DFT results

[r2SCAN+rVV10] Im-3m Cr(111) on Pnma PtGe(101): work of separation = 3.71 J/m², shortest distance across = 2.47 Å, contact potential = -1.13 eV
[r2SCAN+rVV10] orthorhombic Bi2S3 (100)/monoclinic PbTi3O7 (100) interface: work of separation = 0.83 J/m², shortest distance across = 2.22 Å, interface dipole = 1.12 eV
[r2SCAN+rVV10] Fm-3m CdO(100) on P3221 SiO2(01-11): work of separation = 1.34 J/m², shortest distance across = 1.61 Å, interface dipole = -1.57 eV
[r2SCAN+rVV10] P6/mmm MgB2(0001) on I41/amd TiO2(112) (remark: this method failed a lab check: work of separation): work of separation = 1.75 J/m²
[r2SCAN+rVV10] W (110)/GaN (11−20) (wurtzite structure) stack (remark: this method failed its lab check): work of separation = 3.07 J/m², work of adhesion (at most twice the metal's surface energy) = 3.07 J/m², contact angle = 102 degrees
[r2SCAN+rVV10] Fe (110)/YF3 (001) (β-YF3 structure) stack (remark: this method failed a lab check: a work of adhesion's change between two substrates): work of separation = 0.87 J/m², work of adhesion (at most twice the metal's surface energy) = 0.87 J/m², contact angle = 134 degrees
[r2SCAN+rVV10] I41/amd TaBO4(110) on Pnma LaAsTe(001): work of separation = 0.74 J/m², shortest distance across = 2.42 Å, interface dipole = 1.12 eV
[r2SCAN+rVV10] tetragonal CuGaSe2 (110)/orthorhombic GdGaO3 (001) interface: work of separation = 1.23 J/m², shortest distance across = 1.91 Å, interface dipole = 0.83 eV